Sc6Bi2SbS3 [C2/m, #12] by LDA (remark: doubtful: it includes the strain energy of another functional's geometry) → energy of mixing from Sc2BiS and Sc2SbS in the R-3m structure 2.134 meV/atom